Calculated properties

## a Si dangling bond (backed by one Ge, one O and one Si) with Sb in place of the Si near the interface of HfO2/SiO2 on Si0.5Ge0.5(001) strained to Si, 0.6 Å into the Si0.5Ge0.5 from interface 1, the upper (001) face of Si0.5Ge0.5 against SiO2
DFT-HSE06 results
remark: one site in one model
total spin moment in charge state -2: 0.00 μB
closest-neighbor bond length of the Sb atom, to Si, charge state -2: 2.516 Å
Q(Sb) from IAO analysis, charge state -2: -0.17 e

## V_C near the SiO2/4H-SiC(11-20) interface, 4H-SiC side of interface 1, depth 5.3 Å, site with 4 Si neighbors
DFT-HSE06 results
remark: one site in one model
total spin moment in charge state +1: 1 μB
shortest Si-Si distance across the vacancy in charge state +1: 3.00 Å
largest local magnetic moment by Hirshfeld analysis, on Si, charge state +1: 0.16 μB

## Se vacancy with added NH near the interface of amorphous HfO2 on monolayer WSe2, 1L-WSe2 side of interface 1, defect-interface separation 1.6 Å
HSE06+D3(BJ) results
remark: one site in one model
total spin moment in charge state 0: 0.00 μB

## interstitial O atom near the interface of Al2O3 with GaN(0001), 3.8 Å into a-Al2O3 from interface 1, Ga-face GaN(0001)/a-Al2O3, bonded to 2 Al + 1 O for q = 0, to 3 Al for q = -2
DFT-HSE06 results
remark: one site in one model
total spin moment in charge state -2: 0.00 μB
closest-neighbor bond length of the O atom, to Al, charge state -2: 1.726 Å
Q(O) from IAO analysis, charge state -2: -0.94 e

## one Br atom on free-standing monolayer h-BN with a single B vacancy whose 3 rim atoms are replaced by O, activated complex for permeation
r2SCAN+rVV10 results
remark: bonds of the sheet break open
net spin magnetisation: 1 μB

## O_i point defect near the interface of a-Hf0.5Zr0.5O2 on a-SiO2, 5.8 Å inside a-Hf0.5Zr0.5O2 from interface 2, coordinated by 2 O (q = +2) or by 1 Hf and 2 Zr (q = -2)
DFT-HSE06 results
remark: one site in one model; the defect moves or rebonds away from this site; its depth differs with its charge
total spin moment in charge state -2: 0.00 μB
closest-neighbor bond length of the O atom, to Zr, charge state -2: 1.961 Å
Q(O) from IAO analysis, charge state -2: -0.77 e

## Al vacancy near the interface of a SiO2 layer on the polar faces of Al0.25Ga0.75N, depth 3.9 Å in Al0.25Ga0.75N, interface 2 = N-polar (000-1) Al0.25Ga0.75N meeting SiO2, 4 N nearest neighbours
DFT-HSE06 results
remark: one site in one model; the defect moves or rebonds away from this site
total spin moment in charge state +3: 0.00 μB
shortest N-N distance across the vacancy in charge state +3: 1.26 Å

## O vacancy near the interface of Hf0.5Zr0.5O2/SiO2 on the Si(001) substrate, Si(001)/a-SiO2, lower interface (#4), 2.2 Å into the SiO2, bonded to 2 Si
DFT-HSE06 results
remark: one site in one model
total spin moment in charge state +2: 0.00 μB
shortest Si-Si distance across the vacancy in charge state +2: 3.89 Å

## N on O's site near the interface of SiO2 on Si3N4, 1.4 Å into the amorphous SiO2 from interface 2, at a site bonded to 2 Si
DFT-HSE06 results
remark: one site in one model
total spin moment in charge state 0: 1 μB
closest-neighbor bond length of the N atom, to Si, charge state 0: 1.714 Å
Q(N) from IAO analysis, charge state 0: -0.78 e
largest local magnetic moment by Hirshfeld analysis, on N, charge state 0: 0.71 μB

## O dangling bond (backed by one Al) with added H near the interface of amorphous Al2O3 on monolayer WSe2, 1.0 angstroms inside the Al2O3 (amorphous) from interface 2
HSE06+D3(BJ) results
remark: one site in one model
total spin moment in charge state 0: 0.00 μB

## V_O + 2H near the Al2O3/4H-SiC(0001) interface, d = 0.8 Å into a-Al2O3 from interface 1, 4H-SiC(0001) Si face / a-Al2O3
DFT-HSE06 results
remark: one site in one model
total spin moment in charge state +2: 0.00 μB

## an extra Sr atom in hydrogenated amorphous silicon, with 10% H, charge +2, mean over cells
DFT-r2SCAN results
remark: a learned potential made the glass; a saddle is unconfirmed
total spin moment at the transition state (TS) of the hop: 0.0 μB
Sr nearest-neighbor distance at the top of the migration barrier: 2.23 Å
strain energy of the glass at the transition state of migration: 2.55 eV

## B on Si's site with added H near the interface of SiO2 on Si(001) (model 2), 8.0 Å into the Si from interface 1
DFT-HSE06 results
remark: one site in one model; the passivant doesn't stay bonded at the defect; its depth differs with its charge
total spin moment in charge state -2: 0.00 μB

## C on O's site with added F near the interface of amorphous HfO2 on amorphous InGaZnO4, 0.9 Å into the amorphous InGaZnO4 from interface 1
DFT-HSE06 results
remark: one site in one model
total spin moment in charge state +3: 0.00 μB

## missing As atom with added H near the Al2O3-on-Ga-terminated-GaAs(001) interface, depth 1.7 Å in GaAs from interface 1, upper cation-terminated GaAs(001)/Al2O3 interface
DFT-HSE06 results
remark: one site in one model; the passivant doesn't stay bonded at the defect; its depth differs with its charge
total spin moment in charge state +3: 1 μB
closest-neighbor bond length of the H atom, to O, charge state +3: 0.971 Å
Q(H) from IAO analysis, charge state +3: 0.41 e
largest local magnetic moment by Hirshfeld analysis, on Ga, charge state +3: 0.46 μB

## an O vacancy with added H near the interface of HfO2/SiO2 on Si(001) (model 2), 0.0 Å into the Si from interface 1, the upper (001) face of Si against SiO2
DFT-HSE06 results
remark: one site in one model
total spin moment in charge state 0: 1 μB
closest-neighbor bond length of the H atom, to Si, charge state 0: 1.493 Å
Q(H) from IAO analysis, charge state 0: -0.14 e
largest local magnetic moment by Hirshfeld analysis, on Si, charge state 0: 0.47 μB

## single F atom on free-standing 1L h-BN with a 21.8° 5–7 tilt grain boundary and N–N bonds, at the permeation transition state, relaxed defect with two inequivalent sides, one labeled upper
RPBE-D3(0) on r2SCAN+rVV10 geometries results
remark: bonds of the sheet break open
net spin magnetisation: 1 μB

## O vacancy with 2 N in place of 2 O beside it near the interface of amorphous Al2O3 on β-Ga2O3(-201), 1.1 angstroms inside the Al2O3 (amorphous) from interface 1
DFT-HSE06 results
remark: one site in one model; the defect moves or rebonds away from this site
total spin moment in charge state 0: 0.00 μB

## arsenic-vacancy–fluorine complex near the interface of Al2O3-capped cation-terminated In0.5Ga0.5As(001), depth 4.9 Å in In0.5Ga0.5As from interface 1, upper cation-terminated In0.5Ga0.5As(001)/Al2O3 interface
DFT-HSE06 results
remark: one site in one model
total spin moment in charge state +1: 1 μB
closest-neighbor bond length of the F atom, to In, charge state +1: 2.162 Å
Q(F) from IAO analysis, charge state +1: -0.55 e
largest local magnetic moment by Hirshfeld analysis, on Ga, charge state +1: 0.42 μB

## Si vacancy decorated with 2 H atoms near the interface of SiO2 on Si-strained Si0.75Ge0.25(001), at a depth of 3.5 Å in the Si0.75Ge0.25 from interface 1
DFT-HSE06 results
remark: one site in one model
total spin moment in charge state -1: 1 μB
largest local magnetic moment by Hirshfeld analysis, on Si, charge state -1: 0.23 μB

## O vacancy in the interfacial region of orthorhombic HfO2(100) on amorphous SiO2, 0.7 Å from interface 1 on the orthorhombic HfO2 side, site coordinated by 2 Hf
DFT-HSE06 results
remark: one site in one model
total spin moment in charge state 0: 0.00 μB
shortest Hf-Hf distance across the vacancy in charge state 0: 3.30 Å

## Si monovacancy near the interface between Al2O3 and Si(001), 1.8 Å into the Si from interface 2, the lower (001) face of Si against Al2O3, at a site bonded to 4 Si
DFT-HSE06 results
remark: one site in one model; the carrier is trapped on other atoms nearby
total spin moment in charge state -2: 0.00 μB
shortest Si-Si distance across the vacancy in charge state -2: 2.27 Å

## O_i point defect near the interface of a-HfO2 on a-InGaZn4O7, a-HfO2 at 1.6 Å from interface 2, charge state +2: 1 O, charge state -2: 1 Hf + 1 In + 2 Zn
DFT-HSE06 results
remark: one site in one model; the defect moves or rebonds away from this site; its depth differs with its charge
total spin moment in charge state -1: 1 μB
closest-neighbor bond length of the O atom, to Zn, charge state -1: 1.971 Å
Q(O) from IAO analysis, charge state -1: -1.06 e
largest local magnetic moment by Hirshfeld analysis, on O, charge state -1: 0.47 μB

## substitutional W on the Hf site near the interface of amorphous HfO2 on monolayer WS2, at a depth of 5.7 Å in amorphous HfO2 from interface 1, 6-fold coordinated by O
HSE06+D3(BJ) results
remark: one site in one model
total spin moment in charge state 0: 2 μB
closest-neighbor bond length of the W atom, to O, charge state 0: 1.871 Å
Q(W) from IAO analysis, charge state 0: 1.58 e
largest local magnetic moment by Hirshfeld analysis, on W, charge state 0: 1.47 μB